Computed values

| Crystal | Symmetry | System | Functional | Result |
|---|---|---|---|---|
| tetragonal AlBa3O4 | I4/mcm, #140 | - | r²SCAN | minimum ħω_p over polarizations 1.39 eV; second-highest principal plasma energy divided by the highest 0.74; solar absorptance of a flat surface 85 %; visible light transmittance of a film 10 nm thick 80 %; LSPR quality factor −ε′/ε″ (λ = 633 nm) 0.00; reflectance at 633 nm 15 % |
| trigonal C4K3S | P3m1, #156 | - | r2SCAN+rVV10 | minimum ħω_p over polarizations 0.00 eV; second-highest principal plasma energy divided by the highest 1; solar absorptance of a flat surface 62 %; visible light transmittance of a film 10 nm thick 97 %; LSPR quality factor −ε′/ε″ (λ = 1064 nm) 0.12; reflectance at 1064 nm 73 % |
| tetragonal SeTe | P4/nmm, #129 | wavelength: 633, thickness: 10 | r²SCAN | minimum ħω_p over polarizations 1.47 eV; second-highest principal plasma energy divided by the highest 1; optical transmission window width above the lowest-energy plasmon 0.54 eV; reflectance at 633 nm 74 %; LSPR quality factor −ε′/ε″ (λ = 633 nm) 0.00; L* 80 |
| monoclinic Ca3S5Sc2 | C2/m, #12 | - | r²SCAN | minimum ħω_p over polarizations 2.60 eV; second-highest principal plasma energy divided by the highest 0.83; solar absorptance of a flat surface 62 %; visible light transmittance of a film 200 nm thick 11 %; LSPR quality factor −ε′/ε″ (λ = 555 nm) 0.00; reflectance at 555 nm 8 % |
| CsNa2As4 | P4/mmm | - | r²SCAN | minimum ħω_p over polarizations 0.55 eV; second-highest principal plasma energy divided by the highest 1; solar absorptance of a flat surface 29 %; visible light transmittance of a film 10 nm thick 66 %; LSPR quality factor −ε′/ε″ (λ = 555 nm) 7.26; reflectance at 555 nm 69 % |
| trigonal C2Cl2Zr3 | P-3m1, #164 | - | r²SCAN | minimum ħω_p over polarizations 0.05 eV; second-highest principal plasma energy divided by the highest 1; solar absorptance of a flat surface 56 %; visible light transmittance of a film 200 nm thick 2 %; LSPR quality factor −ε′/ε″ (λ = 555 nm) 0.00; reflectance at 555 nm 19 % |
| Y4BiTiTe4 | I4/m | wavelength: 633, thickness: 10 | r²SCAN | minimum ħω_p over polarizations 1.41 eV; second-highest principal plasma energy divided by the highest 0.88; reflectance at 633 nm 21 %; LSPR quality factor −ε′/ε″ (λ = 633 nm) 0.00; L* 56; color coordinate a* -1 |
| orthorhombic O8SrTa3 | Cmmm, #65 | - | r²SCAN | minimum ħω_p over polarizations 0.99 eV; second-highest principal plasma energy divided by the highest 0.27; solar absorptance of a flat surface 65 %; visible light transmittance of a film 10 nm thick 98 %; LSPR quality factor −ε′/ε″ (λ = 633 nm) 0.00; reflectance at 633 nm 23 % |
| orthorhombic Ag2Ba2KLiPo2Te4 | Pmmn, #59 | - | r2SCAN+rVV10 | minimum ħω_p over polarizations 0.07 eV; second-highest principal plasma energy divided by the highest 0.98; solar absorptance of a flat surface 53 %; visible light transmittance of a film 10 nm thick 84 %; LSPR quality factor −ε′/ε″ (λ = 633 nm) 0.00; reflectance at 633 nm 46 % |
| Ca4BiSb3 | Pm-3m | - | r²SCAN | minimum ħω_p over polarizations 3.66 eV; second-highest principal plasma energy divided by the highest 1; solar absorptance of a flat surface 54 %; visible light transmittance of a film 10 nm thick 75 %; LSPR quality factor −ε′/ε″ (λ = 633 nm) 1.52; reflectance at 633 nm 66 % |
| orthorhombic NNbO5Sr2W | Pmmm, #47 | wavelength: 633, thickness: 10 | r²SCAN | minimum ħω_p over polarizations 2.73 eV; second-highest principal plasma energy divided by the highest 0.90; optical transmission window width above the lowest-energy plasmon 0.78 eV; reflectance at 633 nm 80 %; LSPR quality factor −ε′/ε″ (λ = 633 nm) 4.01; L* 67 |
| LaB6 | Pm-3m | - | r²SCAN | minimum ħω_p over polarizations 5.54 eV; second-highest principal plasma energy divided by the highest 1; solar absorptance of a flat surface 45 %; visible light transmittance of a film 200 nm thick 5 %; LSPR quality factor −ε′/ε″ (λ = 555 nm) 0.00; reflectance at 555 nm 24 % |
| tetragonal HN13O4Sc18 | P4/mmm, #123 | - | r²SCAN | minimum ħω_p over polarizations 3.54 eV; second-highest principal plasma energy divided by the highest 0.95; solar absorptance of a flat surface 50 %; visible light transmittance of a film 200 nm thick 9 %; LSPR quality factor −ε′/ε″ (λ = 555 nm) 0.00; reflectance at 555 nm 7 % |
| tetragonal B15H2La2Sr | I4/mmm, #139 | wavelength: 633, thickness: 10 | PBEsol | minimum ħω_p over polarizations 0.70 eV; second-highest principal plasma energy divided by the highest 1; optical transmission window width above the lowest-energy plasmon 0.39 eV; reflectance at 633 nm 20 %; LSPR quality factor −ε′/ε″ (λ = 633 nm) 0.00; L* 58 |
| rhombohedral CuSe2Zn | R3m, #160 | - | r²SCAN | minimum ħω_p over polarizations 0.72 eV; second-highest principal plasma energy divided by the highest 1; solar absorptance of a flat surface 57 %; visible light transmittance of a film 10 nm thick 91 %; LSPR quality factor −ε′/ε″ (λ = 633 nm) 0.00; reflectance at 633 nm 10 % |
| LaCuAsO | P4/nmm | - | r²SCAN | minimum ħω_p over polarizations 0.84 eV; second-highest principal plasma energy divided by the highest 1; solar absorptance of a flat surface 62 %; visible light transmittance of a film 200 nm thick 7 %; LSPR quality factor −ε′/ε″ (λ = 555 nm) 0.00; reflectance at 555 nm 28 % |